{"compound": "monoclinic AuIn2Sn2(001)", "space_group": "C2/m", "system": "6.4 Å film", "method": "GGA-PBE", "surface energy [J/m²]": 0.28}
{"compound": "tetragonal BiNa(110)", "space_group": "P4/mmm", "system": "9.6 Å film", "method": "PET-OMat-S (machine-learned potential)", "surface energy [J/m²]": 0.20}
{"compound": "rhombohedral MgO2Zn(11-20)", "space_group": "R-3m", "system": "9.1 Å film", "method": "rSCAN", "remark": "doubtful: it includes the strain energy of another functional's geometry", "surface energy [J/m²]": 2.03}
{"compound": "B2 AlPt", "space_group": "Pm-3m", "system": "(110) surface, 13.0 Å film", "method": "GGA-PBE", "remark": "doubtful: it includes the strain energy of another functional's geometry", "surface energy [J/m²]": 1.06}
{"compound": "4H-elemental silver(10-10)", "system": "7.4 Å film", "method": "MACE-MPA-0 (machine-learned potential)", "surface energy [J/m²]": 0.73, "measured": "Ag (Fm-3m): mean surface energy = 1.14 J/m²"}
{"compound": "tetragonal CN2Ti3(001)", "space_group": "I4/mmm", "system": "12.7 Å film", "method": "LDA", "remark": "doubtful: it includes the strain energy of another functional's geometry", "surface energy [J/m²]": 1.58}
{"compound": "rhombohedral ZnSiN2 (zinc silicon nitride)", "space_group": "R3m", "system": "(11-20) facet, 6.2 Å film", "method": "PW91", "remark": "doubtful: it includes the strain energy of another functional's geometry", "surface energy [J/m²]": 1.24}
{"compound": "Rb2ClBr", "space_group": "P4/mmm", "system": "(110) surface, 14.5 Å film", "method": "r²SCAN", "remark": "doubtful: it includes the strain energy of another functional's geometry", "surface energy [J/m²]": 0.20}
{"compound": "TiNiGeSi", "space_group": "Pmn21", "system": "(100) surface, 7.7 Å film", "method": "GGA-PBEsol", "surface energy [J/m²]": 1.39}
{"compound": "orthorhombic HfZrO4 (HZO)", "space_group": "Pmmn", "system": "(010) facet, 7.1 Å film", "method": "MACE-MPA-0 (machine-learned potential)", "surface energy [J/m²]": 0.88}
{"compound": "hexagonal VGe2 (vanadium digermanide)", "space_group": "P6222", "system": "(0001) facet, 8.8 Å film", "method": "PET-OMat-S (machine-learned potential)", "surface energy [J/m²]": 1.24}
{"compound": "tetragonal BaFe2P2(101)", "space_group": "I4/mmm", "system": "3.6 Å film", "method": "SevenNet-l3i5 (machine-learned potential)", "surface energy [J/m²]": 1.18}
{"compound": "rhombohedral As5Ga2In3(11-20)", "space_group": "R3m", "system": "8.4 Å film", "method": "r²SCAN", "surface energy [J/m²]": 0.55}
{"compound": "hexagonal HfN2W(11-20)", "space_group": "P-6m2", "system": "5.8 Å film", "method": "GGA-PBEsol", "remark": "doubtful: it includes the strain energy of another functional's geometry", "surface energy [J/m²]": 2.84}
{"compound": "tetragonal Mo3W4(001)", "space_group": "I4/mmm", "system": "11.0 Å film", "method": "r2SCAN+SOC", "remark": "doubtful: it includes the strain energy of another functional's geometry", "surface energy [J/m²]": 4.33}
{"compound": "monoclinic MgO4Zn3(010)", "space_group": "Cm", "system": "6.5 Å film", "method": "GGA-PBEsol", "surface energy [J/m²]": 1.14}
{"compound": "tetragonal AsMgNa(101)", "space_group": "P4/nmm", "system": "11.2 Å film", "method": "PET-OMAD-S (machine-learned potential)", "surface energy [J/m²]": 0.77}
{"compound": "half-Heusler titanium cobalt antimonide(110)", "system": "8.3 Å film", "method": "GGA-PBE", "surface energy [J/m²]": 1.72}
{"compound": "Cd5STe4", "space_group": "R3m", "system": "(11-20) surface, 4.6 Å film", "method": "PET-MAD-S 1.6 (machine-learned potential)", "surface energy [J/m²]": 0.23}
{"compound": "monoclinic AsB2N(010)", "space_group": "Cm", "system": "4.2 Å film", "method": "SevenNet-0 (machine-learned potential)", "surface energy [J/m²]": 0.51}
{"compound": "NaNCO", "space_group": "R3m", "system": "(11-20) surface, 5.2 Å film", "method": "GGA-PBEsol", "remark": "doubtful: it includes the strain energy of another functional's geometry", "surface energy [J/m²]": 0.23}
{"compound": "hexagonal CrMo3N4(11-20)", "space_group": "P-6m2", "system": "7.0 Å film", "method": "LDA", "remark": "doubtful: it includes the strain energy of another functional's geometry", "surface energy [J/m²]": 2.93}
{"compound": "monoclinic O5TaV(010)", "space_group": "P21/m", "system": "5.6 Å film", "method": "GGA-PBE", "surface energy [J/m²]": 0.43}
{"compound": "Ge2SiC", "space_group": "P3m1", "system": "(11-20) surface, 8.8 Å film", "method": "PET-OMat-S (machine-learned potential)", "surface energy [J/m²]": 0.61}